DFT results

Q: What does optB88-vdW//rev-vdW-DF2 give for the CH3CC* + O* → CH2CC* + OH* step on the (0001) surface of Ru (remark: the same calculation in rev-vdW-DF2 missed its lab check)?
A: The reaction barrier referenced to the separately adsorbed reactants is 1.51 eV.

Q: What does rev-vdW-DF2 give for the MoCl2* + H* → MoCl* + HCl* step on the (321) surface of Mo (remark: this method missed its lab check; the barrier may be far too high, as the path may not begin at the reactant's lowest pose; probably too high; only an estimate, as no saddle converged)?
A: The reaction barrier referenced to the separately adsorbed reactants is 2.75 eV.